PBEsol predicts that MnCu₂SiS₃Se (Cm, No. 8) has a cell volume per atom of 18.5 A^3/atom.

PBEsol gives gamma-Sn₂Bi₂O₇ ((110) biaxial strain, ε = -2%) a cell volume per atom of 13.3 A^3/atom.

PBEsol predicts that ordered Cd₀.₅Zn₀.₅Te (P4̄m2, No. 115) (uniaxial strain ε = +2% along [110]) has a directional harmonic mean hole mass ⟨1/mh*⟩⁻¹ of 0.155 m_0, an optical transition energy (median) of 4.083 eV, a ΔE vs. the undeformed cell of 1.167 meV/atom and a uniaxial stress (tension positive) of 0.662 GPa.

r2SCAN gives Al₇P₂As₃Sb₂ (R3m, No. 160) a cell volume per atom of 23.9 A^3/atom.

r2SCAN predicts that La₃AsS₃ (P2₁/m, No. 11) (uniaxial strain ε = +1.6% along [001]) has a calculated lowest direct bandgap of 0.650 eV.

optPBE-vdW gives LaFe2Si (P63/mmc) a formation energy per atom of -0.34 eV atom⁻¹.

r2SCAN gives Ti5Ge (Cmmm) a cell volume per atom of 16.5 A^3/atom.

HSE06 gives BeSnPBi (Cc, No. 9) a bulk modulus B of 60 GPa.

PBEsol predicts that CuCo₇Nb₃Ti (R3m, No. 160) (-4.5% [112̄0] uniaxial strain, lateral dimensions fixed) has a DOS near EF (about ±0.4 eV) of 1.384 states/eV per atom, a ΔE vs. the undeformed cell of 37.67 meV/atom and a uniaxial stress (tension positive) of -22.43 GPa.

SevenNet-0 (machine-learned potential) predicts that ordered InAs₀.₈₇₅Sb₀.₁₂₅ (R3, No. 146) (uniaxial strain ε = -3% along [112̄0]) has a cell volume per atom of 27.5 A^3/atom.

MACE-MPA-0 (machine-learned potential) gives Pb₃S₂Te (P3̄m1, No. 164) (P3m1 ordered phase, 33% dissimilar pairs) a cell volume per atom of 29.9 A^3/atom.

PBEsol gives Ag₂Co₃Mo₃ (Pmm2, No. 25) a D_calc of 10.17 g/cm^3, a ⟨dNN⟩ of 2.433 angstrom, a lattice parameter a of 4.788 angstrom, a cell length b of 4.827 angstrom, a c of 4.806 angstrom and a ⟨dNN⟩ (Ag site, 12-fold coordination) of 2.693 angstrom.

LDA gives Ge₆SSe₄Te (P3m1, No. 156) a calculated Eg of 0.29 eV.

MACE-MPA-0 (machine-learned potential) gives SnGe₁₁Si₂ (R3m, No. 160) (at a pressure of 2 GPa) a cell volume per atom of 23.0 A^3/atom.

SevenNet-0+D3(BJ) (machine-learned potential) predicts that C₆H₄BClF₃PO₂ (C2/c, No. 15) has a formation energy per atom of -0.73 eV atom⁻¹.

PBEsol gives BiTiO₃ (R3̄c, No. 167) a DOS near EF (about ±0.2 eV) of 0.425 states/eV per atom.

PET-OMat-S (machine-learned potential) predicts that RuMo₃V₄ (P4/mmm, No. 123) has a formation energy per atom of -0.18 eV atom⁻¹.

HSE06 gives TaYCdSrO₆ (F4̄3m, No. 216) (keeping the SrMgYTaO₆ lattice) a calculated lowest direct bandgap of 3.675 eV and a directional harmonic mean hole mass ⟨1/mh*⟩⁻¹ of 0.551 m_0.

rev-vdW-DF2 predicts that NiAs-type ScTe has a DOS near EF (about ±0.2 eV) of 0.837 states/eV per atom and a mean Fermi velocity ⟨vF⟩ of 2.906 10⁵ m/s.

r²SCAN+D3(BJ) gives As₄Se₃ (R3̄m, No. 166) a D_calc of 5.609 g/cm^3, a ⟨dNN⟩ of 2.610 angstrom, a lattice parameter a of 3.754 angstrom, a c of 78.09 angstrom and a d_avg (As site to first-shell neighbours) of 2.639 angstrom.

PET-OMat-S (machine-learned potential) predicts that Ag2CoNiAl4 (P4mm) has a formation energy per atom of -0.32 eV atom⁻¹.

rev-vdW-DF2 predicts that LuHI2 (P63/mmc) (on the lattice of LaHI2) has a ⟨dNN⟩ of 2.787 angstrom and a ⟨dNN⟩ (Lu site, 3-fold coordination) of 2.426 angstrom.

PBEsol predicts that UGa (Cmmm) (started as Cmcm) has a calculated Eg of 0.00 eV.

r2SCAN predicts that AuYOS (Cmme, No. 67) has a cell volume per atom of 17.6 A^3/atom.

When BiU (Fm-3m) is measured, the ordered moment is 3 μB (for U, neutron diffraction). r2SCAN predicts that NaCl-type BiU has a DOS near EF (about ±0.2 eV) of 0.623 states/eV per atom, a mean Fermi velocity ⟨vF⟩ of 1.715 10⁵ m/s, a spin polarisation of the electronic states near the Fermi level of 83.92 % and a max. atomic spin moment ms of 2.781 μB.

PBEsol gives AlInSc₂N₄ (Cm, No. 8) a softest optical mode frequency at q = 0 (negative if unstable) of 149.5 1/cm, a direction-averaged optical dielectric constant of 8.734 and a long-wavelength refractive index n∞ averaged over polarisation directions of 2.955.

LDA predicts that CdInBiTe (R3m) (on the lattice of CdInSbTe) has a c44 of 13.63 GPa, a Poisson's ratio νH in the Hill approximation of 0.374, a longitudinal sound speed in the polycrystalline material of 3.297 km s⁻¹, a transverse wave speed cT in a polycrystalline solid of 1.480 km s⁻¹ and a Debye temperature derived from elastic moduli of 154.5 K.

MACE-MPA-0 (machine-learned potential) predicts that RuFeCe₂Si₂ (P4̄m2, No. 115) has a c44 of 9.26 GPa and a Poisson's ratio νH in the Hill approximation of 0.298.

rVV10 predicts that C14H16N2O6 (P-1) (at 8 GPa) (remark: doubtful: the cell isn't fully relaxed; without LO-TO splitting) has a highest-frequency Γ mode without LO–TO splitting of 3550 1/cm.

PBEsol predicts that CoPtPdCu (P4mm) (spins 120° spiral) (remark: doubtful) has an energy relative to the state initialized with parallel spins of 219.7 meV per Co atom.

HSE06 gives Al₂CdTe₄ (P4̄2m, No. 111) a cell volume per atom of 32.8 A^3/atom.

SevenNet-0 (machine-learned potential) gives Al₂GaInO₆ (Cm, No. 8) (remark: doubtful: it relaxed to a cell whose proportions differ from the given one's by over 8%) a formation energy per atom of -2.30 eV atom⁻¹.